Calculated properties

| Crystal | Symmetry | Case | Theory | Remark | Result |
|---|---|---|---|---|---|
| low-density a-InGaZnO4 model with ρ = 5.24 g·cm⁻³ | - | O atom (bonded to 2 In and 1 Ga; to 3 In and 1 Ga without the defect; 3.05 Å from the defect) at an O vacancy (charge 0; the missing O was bonded to 1 In, 2 Ga and 1 Zn; nearest metals Zn at 1.7 Å, Ga at 1.8 Å, Ga at 1.9 Å, In at 2.5 Å and Zn at 3.7 Å) | LAK on r²SCAN geometries | such values missed their lab check; a learned potential made the glass; the sign means little, as η is near 1 | C_Q (e²qQ/h) of ¹⁷O 4.07 MHz |
| bare Co(0001) | - | surface Co atom (bonded to H and 9 Co; level with the adsorbate-free surface's top heavy atom; one of 2 alike) beside reacted PhSH (split into C6H5S (on Co) and H (on Co)), coverage 1.19 per nm² | RPBE ΔSCF on r²SCAN+rVV10 geometries | its lab check passed, but had no case like this; other products may be lower; about the mean of a spin-split line | XPS chemical shift of Co 2p3/2 from the substrate component -0.09 eV |
| RhAl | No. 221 | freestanding 1.8 nm (111) film, 21 atomic layers, both faces Al-terminated, 300 K, current along [1-21] | RPBE on rescaled r²SCAN geometries | not checked against measurements | Sharvin conductance per unit width 10.5 G₀/nm; ballistic conductance normalised to cross-sectional area 0.445 ×10¹⁵ S/m²; ballistic conductance per unit area normalised by its bulk value 1.03; electrical conductivity normalized to the bulk value for the same constant relaxation time 0.776 |
| SiH3OCH(CH2N(CH3)2)(CH3) adsorbed on Ni(111) | - | - | r²SCAN+rVV10//rev-vdW-DF2 | the same calculation in rev-vdW-DF2 missed its lab check on binding energies | harmonic free energy of adsorption at 10 Pa and 200 °C 0.32 eV; harmonic free energy of adsorption at 10 Pa and 300 °C 0.58 eV; harmonic free energy of adsorption at 10 Pa and 400 °C 0.83 eV |
| acac loss from adsorbed SiI2OC(CH3)(CHC(CH3)(O)), giving acac* + SiI2*, on Co/Si-terminated CoSi(100) | - | acac: acetylacetonate | harmonic transition-state theory on optB88-vdW//rev-vdW-DF2 | the same calculation in rev-vdW-DF2 missed its lab check on barriers; the barrier may be too low, as DFT didn't follow the whole path | lg(k_rev/s⁻¹) at 300 °C, site-normalised, unit coverages 6.2 |
| gaseous Fe(CO) | - | name: carbonyliron | ωB97M-V//ωB97X-D3(BJ) | not checked against measurements; a ground state's spin is unsure; the neutral has a lower form | IE_v 6.32 eV |
| β-Si3N4(0001) with 6.0 NH2 and 6.0 NH per nm² | - | etch step (*N)2(*NH)SnF + H2O(g) → (*N)2SnF(OH)···*NH2 (H2O adding across the Sn-N back bond (to *NH); Sn in place of the reacting Si atom), 1.50 nm² cell | r²SCAN+rVV10 | - | Sn-O distance at the transition state (a bond that the reaction forms) 2.20 Å; N-H distance at the transition state (a bond that the reaction forms) 1.39 Å; oxygen–hydrogen separation in the transition state for the bond that breaks 1.14 Å; lower limit for the imaginary reaction-coordinate frequency of the activated complex 820 1/cm |
| interstitial H at the coincidence interface of Pnma NiSi(010) with two sheets of graphene | - | most stable site, one solute atom per 1.13 nm², matched at 4:21 surface cells, rotated by 12.6°, graphene strained by 2.4% and 1% | r²SCAN+rVV10 | an idealized interface, with no sites tried inside the graphene | nearest Si neighbour distance from the H solute 1.48 Å; q_Bader of the H solute -0.69 e; Hirshfeld magnetic moment of the H solute 0.00 μB; hydrogen solute atomic volume from Voronoi analysis 16.7 Å³ |
| water-solvated [Zn(HCO3)(OH)(H2O)4] complex | - | octahedral, singlet, ligand bound by 1 O, protonated at O; ligand, in any protonation state: carbonate | ωB97M-V/SMD//B3LYP-D4 with 12 explicit outer waters | - | sum of IAO charges on the outer-shell water molecules 0.10 e |
| amorphous indium gallium zinc oxide with an atomic ratio of In:Ga:Zn = 1:3:6 | - | O atom (bonded to 2 Ga and 1 Zn; to 1 In, 2 Ga and 1 Zn without the defect; 3.60 Å from the defect) at interstitial H (charge +1; as a hydroxyl; nearest metals Ga at 2.3 Å, Zn at 2.5 Å, In at 2.6 Å, In at 2.9 Å and Ga at 2.9 Å) | HSE06 on r²SCAN geometries | such values missed their lab check; a learned potential made the glass | C_Q (e²qQ/h) of ¹⁷O 4.65 MHz |
| amorphous Al2O3 with 7.2 OH groups/nm² | - | N atom (bonded to N and C, and to Al of the surface) of intact adsorbed benzotriazole, coverage 0.90 per nm² | HSE06 ΔSCF on r²SCAN+rVV10 geometries | its lab check passed, but had no case like this; one small patch, and a learned potential made the glass; the surface is metastable, as it has a lower form | N 1s core ionization energy (relative to the vacuum level of the surface with no adsorbate, calibrated using one experimental peak) 405.59 eV |
| SiO2(101) (α-cristobalite) with a trimethylsilyl (TMS) coverage of 2.4 nm⁻², bound through O, and an OH coverage of 2.4 nm⁻² | - | etch step (*O)Si(CH3)3 + COF2(g) → (*O)SiF(CH3)2 + CH3(COF)(g) (COF2 replacing CH3), 1.63 nm² cell | RPBE//r²SCAN+rVV10 | not checked against measurements; a better way to the gas may need less | desorption energy of the gaseous reaction product -0.14 eV |
| V_O with 2 added H near the a-Al2O3/a-InGaZn4O7 interface | - | 6.4 Å into the amorphous InGaZn4O7 from interface 1 | HSE06 | one site in one model; a metastable level; the passivant doesn't stay bonded at the defect; a nearby site is lower; a lower state of another sort isn't counted; includes a wider rearrangement of the stack; this method missed its lab check | E(+3/+2) − EV, with EV of amorphous InGaZn4O7 1.22 eV |
| fluorite-type LuH2 | No. 225 | r2SCAN structure | r²SCAN + spin-orbit coupling | - | Fermi velocity averaged over the Fermi surface 7.86 ×10⁵ m/s |
| Σ49 (853)[-111] symmetric tilt grain boundary in fcc Rh | - | - | PBEsol | not checked against measurements | W_sep (work of separation) 4.22 J m-2 |
| a single Ru adatom on Cu(100) with Zn in a quarter of its top layer | - | - | RPBE | the same calculation in r2SCAN+rVV10 missed its lab check on metal adatoms; the added element's arrangement is assumed | adsorption energy relative to the free atom (negative = bound) -3.257 eV |